First-principles data

When CdAu2SiS3Se (Cm) is calculated with r²SCAN, the mean distance from the Cd site to its 3 nearest neighbours is 2.597 Å.